Computed values

bare Mo(110) versus amorphous Si₃N₄ with 4.3 NH₂ and 4.3 NH per nm², initial uptake of MoCl5 after the inhibitor acetylacetone (enol) (100 Pa; a layer with a one-molecule gap in each cell wherever it stays), precursor pressure of 10 Pa by transition-state theory on optB88-vdW//r2SCAN+rVV10 (no better than guessing on published processes) (remark: r2SCAN+rVV10 missed its lab check on sticking probabilities; first steps on ideal surfaces, not a film's selectivity; one patch of a glass that a learned potential made; the limits are for a further step that takes 1 s or no time; the slab has a lower form; this approach missed its lab check on selectivity; uptake on Mo(110) may be too high; uptake on Si3N4 may be too high) -> lower estimate of log10 of the relative uptake rate, Mo(110) vs. Si₃N₄, at T = 250 °C 0.0, upper end of the range of log10(rate on Mo(110) / rate on Si₃N₄) for uptake at 250 °C 7.7
NbPtSi (Pnma, no. 62), crystal structure from r2SCAN, cell edges b, a, c in order of increasing length by r2SCAN + Boltzmann transport with a constant mean free path (remark: not checked against measurements) -> [ρ(B) − ρ(0)]/ρ(0) (orbital, B ⊥ J, mean of three axes, Bλ = 100 T nm) 2.7 %, [ρ(B) − ρ(0)]/ρ(0) (orbital, B ⊥ J, mean of three axes, Bλ = 1000 T nm) 75 %, orbital magnetoresistance with field parallel to current (average of three axes, B times mean free path = 100 T nm) 1.8 %, orbital magnetoresistance with field parallel to current (average of three axes, B times mean free path = 1000 T nm) 34 %
InGaZnO4 (P2/m), vacancy of In, Ga and Zn ordered in rows, charge -3, on the In site with 6 O at 2.15 to 2.21 Å, atom: O with 1 Zn at 1.88 Å and 2 In at 2.06 Å, 2.4 Å from the defect by r2SCAN ΔSCF (remark: such values missed their lab check) -> ΔE_B(O 1s) relative to the same site in the perfect lattice -1.80 eV, O 1s XPS chemical shift vs. the mean of all oxygen sites in the defect-free crystal -2.04 eV, O 1s initial-state CLS vs. the equivalent site in defect-free bulk -1.94 eV, ΔE_B(O 1s) due to final-state effects (vs. the same site in the pristine host) 0.14 eV
gas-phase dissociation ZrCp(NMe2) → Zr(NMe2) + Cp by PBE0-D3(BJ)//ωB97X-D3(BJ) (remark: not checked against measurements; a ground state's spin is unsure) -> BDE at 0 K 4.58 eV
the aqueous reaction H2O2 + Ge(OH)2(SiH3)2 → H2O + Ge(OH)2(SiH3)(OSiH3), undissociated molecules at 1 mol/L in pure water, no explicit solvent by ωB97M-V/C-PCM//B3LYP-D4 (remark: checked against only a few measurements) -> Gibbs free energy of reaction at 25 °C -457.1 kJ/mol
WO(CH₃)Cl₃(ads) on W(110) by RPBE//rev-vdW-DF2 (remark: the same calculation in rev-vdW-DF2 missed its lab check; some starts fell apart, so it may be short-lived) -> formation energy with W(s), CH₄(g), HCl(g), H₂O(g) and H₂(g) as reference species -2.26 eV
gaseous GaMe2(StBu), name: (tert-butanethiolato)dimethylgallium by binary-encounter-Bethe (BEB) theory on Hartree-Fock orbitals with an ωB97M-V threshold (remark: not checked against measurements) -> total ionisation cross section σ_ion for 10 eV electrons 0.330 Å², total ionisation cross section σ_ion for 12 eV electrons 1.26 Å², total ionisation cross section σ_ion for 15 eV electrons 3.29 Å², total ionisation cross section σ_ion for 20 eV electrons 8.57 Å², total ionisation cross section σ_ion for 30 eV electrons 16.0 Å², total ionisation cross section σ_ion for 50 eV electrons 22.0 Å²
the gas-phase dissociative electron attachment e⁻ + Ti(SiMe3)Cl3 → Ti(SiMe3)Cl2⁻ + Cl by PBE0-D3(BJ)//ωB97X-D3(BJ) (remark: not checked against measurements) -> thermodynamic energy threshold E_thr at 0 K 2.52 eV
H-terminated Si(111) (one H per surface Si) after addition of 3.5 HF per nm², recoil ejection of SiF3 from the surface, whole SiF₃ group kicked along the outward surface normal, 1 Si–Si bond to the surface, group's Si atom 0.93 Å below the topmost atom, 1.15 nm² cell, 0 K by RPBE on r2SCAN geometries (remark: the same calculation in r2SCAN missed its lab check on differences between elements' cohesive energies) -> energy to remove a neutral SiF₃ fragment to infinity without any relaxation 2.78 eV
F-covered monoclinic HfO₂(1̄11), 18.3 F atoms/nm², reaction Hf(NH2)2* + 2 F* → Hf vacancy + HfF2(NH2)2(g) at a top Hf atom (originally bonded to already come out onto the surface, 6.3 Å from its site, and has 6 F), 1.31 nm² supercell with the surface rebuilt by RPBE//r2SCAN+rVV10 (remark: not checked against measurements; the surface has many rebuilt forms, and lower ones may exist; the surface is metastable, as it has a lower form) -> energy to desorb the etch product 0.51 eV
a 5-atom Au cluster on α-cristobalite SiO2(101) with 4.9 F per nm², lowest form found, unreacted with the surface by rev-vdW-DF2 (remark: the same calculation in r2SCAN+rVV10 missed its lab check; the flat form isn't level) -> cluster binding energy per atom vs. separated adatoms on the surface (positive = bound) 1.63 eV, E_(N−1) + E_1 − E_N (adsorbed clusters and isolated adatom) 2.09 eV, formation energy per atom relative to the bulk metal 1.55 eV, binding energy per atom relative to free atoms (positive = bound) 1.82 eV, reaction energy for dissociation into adsorbed fragments of 3 and 2 atoms 2.11 eV
surface step MoO₂F₂* + B* → MoO₂F* + BF* on the (110) face of molybdenum by optB88-vdW//rev-vdW-DF2 (remark: this method puts whole depositions too far uphill) -> reaction energy for separately adsorbed reactants and products -0.62 eV